First-principles data

ferroelectric orthorhombic HfO2, substitutional aluminum on the hafnium site next to hydrogen at an interstitial site (Al_Hf–H_i), charge -1, spin 1/2, about C1 symmetry, nucleus: Hf with 7 O at 2.03 to 2.27 Å, 5.91 Å from the atom with the most spin by HSE06 (remark: hardly checked against measurements for such a metal; this charge is never the stable one; the electron may be partly the host's own; the orbital term is left out, and may be large; the isotropic part lacks core polarization) -> principal ¹⁷⁷Hf hyperfine value (smallest in size) 12.7 MHz, principal ¹⁷⁷Hf hyperfine value (middle in size) 13.1 MHz, principal ¹⁷⁷Hf hyperfine value (largest in size) 14.0 MHz